Calculated properties

r2SCAN+rVV10 gives the etch step (*Si)SiCl3 + Cl2(g) → *SiCl + SiCl4(g) (Cl2 breaking the last Si-Si back bond; once the site has reacted with 2 HCl) on Si(111), with one H on each top Si atom (1.15 nm² cell) a r(Si–Cl) for the newly formed bond, product of 2.14 Å. DD-r2SCAN gives Tc on Si's site in beta-Si3N4 in P63/m (in its lowest form at each charge) (remark: not checked against measurements) a relaxation volume in charge state 0 of 7.6 Å3. LC-ωPBE-D3(BJ)/SMD//B3LYP-D4 gives aqueous-phase scission of the silicon–germanium bond in Si(GeH3)(OH)2-GeH3 (a molecular model for SiGe) by the HF2⁻ ion (3 extra explicit H2O, [etchant] = 1 M, associative pathway) (remark: this method missed its lab check) a ΔG of the reactant complex vs. separated reactants (25 °C) of 20.4 kJ/mol, a free energy of the Si–F bond-forming transition state TS1 relative to the isolated reactants at 25 °C of 57.0 kJ/mol, a free-energy difference at 25 °C (first intermediate, an adduct, minus separated reactants) of 41.9 kJ/mol, a free energy of the second transition state (Si–Ge bond breaking) relative to the isolated reactants at 25 °C of 61.2 kJ/mol, a G_rel of intermediate 2 after bond scission and attachment of a new group to the center (25 °C, reference: separated reactants) of 43.2 kJ/mol and a ΔG(TS3, H transfer) vs. separated reactants at 25 °C of 51.7 kJ/mol. rev-vdW-DF2//r2SCAN+rVV10 predicts that tetrakis(ethylmethylamido)hafnium adsorbed on Ru(0001), with a quarter layer of O in hcp hollows (2×2) (1.01 nm² cell) (remark: not checked against measurements; crowded by its periodic images) has an adsorption energy of the intact molecule, negative when bound of -2.51 eV. r²SCAN gives a Zn atom (bonded to 4 O; 3.11 Å from the defect) at interstitial H (charge -1; as H on metal; nearest metals Zn at 1.7 Å, In at 2.0 Å, In at 3.0 Å, Zn at 3.1 Å and In at 3.5 Å) in a-In–Ga–Zn–O with cation ratio In:Ga:Zn = 5:1:3 (remark: not checked against measurements; a learned potential made the glass; usually not the lowest form at this charge; without the cell's charged background, about 0.2 eV higher per unit of positive charge; with the core hole its sign may differ) a Zn 1s BE shift (initial state only) vs. mean Zn BE of the defect-free film of -0.08 eV and a Zn 1s binding energy shift without final-state effects, relative to the same atom in the absence of the defect of 0.01 eV. PBE0-D3(BJ)/SMD//B3LYP-D4 with no outer waters predicts that the aqueous conversion of [MoO2(C6H6O7)(OH)]⁻ (distorted octahedral, singlet, ligand bound by 1 alcohol O and 2 carboxyl O, protonated at carboxyl O ×2) to [MoO2(C6H6O7)(OH)]⁻ (trigonal bipyramidal, singlet, ligand bound by 1 alcohol O and 1 carboxyl O, protonated at carboxyl O ×2) (ligand, in any protonation state: citrate) (remark: not checked against measurements) has a standard Gibbs free energy change at 25 °C of 15.2 kJ/mol. RPBE//rev-vdW-DF2 predicts that the reaction CH3NH2* → CH3NH* + H* on Ni(111) has an E_TS − E_IS, with the adsorbed reactant as initial state of 1.42 eV and an apparent activation energy relative to the gas-phase reactant of 0.96 eV. transition-state theory on rev-vdW-DF2//r2SCAN+rVV10 predicts that MoO2Cl2 adsorbed on a full inhibitor layer of bis(dimethylamino)dimethylsilane (bound by SiMe2(NMe2)2 + H* → SiC4H12N* + C2H7N; 1.8 per nm²) on amorphous Al2O3 surface bearing 7.2 OH groups per nm² (A = 1.11 nm² per cell) (remark: not checked against measurements; one patch of a glass that a learned potential made; the slab has a lower form; with estimated vibrations) has an activation energy of non-dissociative desorption at 400 °C (Arrhenius) of 1.19 eV, a log10 of the rate coefficient for molecular desorption in s⁻¹ at 250 °C of 6.3, a log10 of the rate coefficient for molecular desorption in s⁻¹ at 400 °C of 8.9 and a log10 of the rate coefficient for molecular desorption in s⁻¹ at 550 °C of 10.5. r²SCAN gives Be migration by the interstitial mechanism in HfZrO4 in Pc (an ordered alloy, path: the lowest for long-range travel along one line, charge +2) (remark: a rival form or path lies close; not checked against measurements) a migration barrier at a hydrostatic volumetric strain of -1.5% of 0.958 eV, a migration barrier at a hydrostatic volumetric strain of +1.5% of 0.963 eV, a migration energy at -2% biaxial strain in the (001) plane of 0.936 eV, a migration energy at +2% biaxial strain in the (001) plane of 0.957 eV, an E_m under [100] uniaxial stress at -1% strain of 0.949 eV and an E_m under [100] uniaxial stress at +1% strain of 0.971 eV. LDA predicts that wurtzite AlN containing 33.3 at.% scandium relative to total cations ((0001) layer biaxially strained by -1%, one quasi-random Al32Sc16N48 structure, one polar domain) (remark: not checked against measurements) has a stiffness matrix element C11 of 318 GPa, a stiffness matrix element C12 of 164 GPa, a stiffness matrix element C13 of 143 GPa, a stiffness matrix element C33 of 215 GPa and a stiffness matrix element C44 of 94 GPa. RPBE//rev-vdW-DF2 gives the (111) Ni2Si surface in Pnma, #62 (outer planes as cut: Ni2/Si/Si/Ni at depths of 0.0/0.2/0.4/1.0 Å, axes: 5.0 × 3.7 × 7.0 Å) (remark: not checked against measurements) a work function φ of 4.5 eV. Experimentally, Ni2Si (Pnma) has a work function of 4.94 eV. LAK on r2SCAN geometries gives an In atom (bonded to 6 O; 3.63 Å from the defect) at interstitial H (charge +1; as a hydroxyl; nearest metals In at 2.6 Å, In at 2.6 Å, In at 2.7 Å, In at 3.2 Å and In at 3.5 Å) in a-In–Ga–Zn–O with cation ratio In:Ga:Zn = 4:1:1 (remark: such values missed their lab check, which had only other elements; a learned potential made the glass; the structure isn't a minimum in HSE06) an indium-115 quadrupolar coupling C_Q of 160 MHz. r2SCAN+rVV10 with HSE06 band edges gives Mo on Sn's site in α-SnO in P4/nmm (remark: this method missed its lab check) a maximum stable charge state, q_max of 1 e and a lowest stable charge state of 0.00 e. PBEsol predicts that single-layer SnTe with the SnS-type structure (unpolarized state clamped to the polar lattice, +2% equibiaxial strain) (remark: not checked against measurements) has an E_tot w.r.t. the polar form of 2.58 meV per 4-atom cell. ωB97M-V/SMD//B3LYP-D4 with no outer waters gives [Cr(H2O)6]³⁺(aq) + C5H7O2⁻(aq) ⇌ [Cr(C5H7O2)(H2O)4]²⁺(aq) + 2 H2O (ligand, in any protonation state: acetylacetonate) (remark: this method missed its lab check; the method's mean absolute error on like measurements is 8.1 log units) a log10 of the association constant at 25 °C of 27.1 and a Δ_rG⦵(25 °C) of -154.9 kJ/mol. r2SCAN-D4//ωB97X-D3(BJ) gives gas-phase GeCl3(OSiH3) fragmentation yielding GeCl3 and SiH3O (remark: not checked against measurements) an energy required to break the bond at T = 0 K of 4.05 eV.